Calculated properties

clean TiN(100), reaction RuO4 → RuO3* + O* at a full inhibitor layer of methanesulfonic acid (bound by MeSO3H → CH3SO3* + ½ H2; 5.6 per nm²), less one molecule per cell,, A = 1.78 nm² per cell; optB88-vdW//r²SCAN+rVV10 (remark: not checked against measurements); ΔE_rxn (separated reactants → adsorbed products) -2.59 eV
a-HfO₂ with a surface OH coverage of 6.7 per nm², reaction [C4H7O2]* + Hf(NMe2)4 → NMe2* + [C4H7O2]Hf(NMe2)3* (Hf(NMe2)4 = tetrakis(dimethylamido)hafnium) at a full inhibitor layer of butanoic acid (bound by nPrCOOH + OH* → C4H7O2* + H2O; 5.0 per nm²), less one molecule per cell,, A = 1.19 nm² per cell; ωB97M-V//r²SCAN+rVV10 (remark: not checked against measurements; one patch of a glass that a learned potential made); ΔE_rxn (separated reactants → adsorbed products) 1.70 eV
bare Ru(0001) surface, reaction C8H17S* + H2 → OctSH + H* at a full inhibitor layer of 1-octanethiol (bound by OctSH → C8H17S* + ½ H2; 5.7 per nm²), A = 1.57 nm² per cell; r²SCAN+rVV10 (remark: this method missed its lab check on layers' densities and losses); ΔE_rxn (separated reactants → adsorbed products) 0.52 eV; reaction energy from the separated reactants to the separated products 2.80 eV; product desorption energy 2.27 eV
OH-terminated a-MoO₃ (4.1 OH/nm²) as a model for molybdenum native oxide, reaction MoCl5 → MoCl4* + Cl* at a full inhibitor layer of (dimethylamino)trimethylsilane (bound by SiMe3(NMe2) + H* → SiC3H9* + C2H7N; 2.7 per nm²), A = 1.46 nm² per cell; optB88-vdW//r²SCAN+rVV10 (remark: not checked against measurements; a product has no bond to the surface, and might desorb; an electron may have moved between the precursor and the surface; its electronic state is in doubt; may be too low, as electrons probably enter the slab's coarsely sampled conduction band; one patch of a glass that a learned potential made); ΔE_rxn (separated reactants → adsorbed products) -1.02 eV
bare W(110) surface, reaction [C6H5S]* + HfCl4 → Cl* + [C6H5S]HfCl3* at a full inhibitor layer of benzenethiol (bound by PhSH → C6H5S* + ½ H2; 2.0 per nm²), less one molecule per cell,, A = 1.48 nm² per cell; rev-vdW-DF2//r²SCAN+rVV10 (remark: not checked against measurements); ΔE_rxn (separated reactants → adsorbed products) -2.11 eV
bare Cu(111) surface, reaction Ru(acac)2(CO)2 → Ru(acac)(CO)2* + acac* (Ru(acac)2(CO)2 = bis(acetylacetonato)dicarbonylruthenium) at a full inhibitor layer of aniline (bound by aniline → C6H6N* + ½ H2; 5.4 per nm²), less one molecule per cell,, A = 1.48 nm² per cell; r²SCAN+rVV10 (remark: not checked against measurements; a product has no bond to the surface, and might desorb; a surface atom is drawn up, over an unknown barrier; the inhibitors move aside, over an unknown barrier); ΔE_rxn (separated reactants → adsorbed products) 1.65 eV
2×1 reconstruction of the Si₀.₅Ge₀.₅ (100) surface terminated with one hydrogen per dimerized atom, reaction Si-H* + MoCl5 → Si-Cl* + MoHCl4, A = 1.22 nm² per cell; HSE06-D3(BJ)//r²SCAN+rVV10 with a ωB97M-V cluster correction (remark: not checked against measurements; one random arrangement of the alloy); ΔE_rxn (separated reactants → adsorbed products) -1.17 eV; reaction energy from the separated reactants to the separated products -0.49 eV; product desorption energy 0.68 eV
a-SiO₂ with a surface OH coverage of 4.1 per nm², reaction [C4H12NSi]* + RuCpEt(CO)2 → [C4H12NSi]Ru(C5H5)Et(CO)* + CO (RuCpEt(CO)2 = dicarbonyl(cyclopentadienyl)(ethyl)ruthenium) at a full inhibitor layer of bis(dimethylamino)dimethylsilane (bound by SiMe2(NMe2)2 + H* → SiC4H12N* + C2H7N; 2.1 per nm²), less one molecule per cell,, A = 1.45 nm² per cell; r²SCAN+rVV10 (remark: not checked against measurements; one patch of a glass that a learned potential made; the reference layer relaxed to a lower form; the slab has a lower form); ΔE_rxn (separated reactants → adsorbed products) 1.14 eV; reaction energy from the separated reactants to the separated products 1.34 eV
a-Al₂O₃ with a surface OH coverage of 7.2 per nm², reaction C8H11O2Si* + H* → C6H6 + C2H6O2Si* at a full inhibitor layer of trimethoxy(phenyl)silane (bound by SiPh(OMe)3 + H* → SiC8H11O2* + CH4O; 1.8 per nm²), A = 1.11 nm² per cell; r²SCAN+rVV10 (remark: this method missed its lab check on layers' densities and losses; one patch of a glass that a learned potential made; the gaseous product is hardly bound there; the slab has a lower form); reaction energy to the adsorbed products 1.38 eV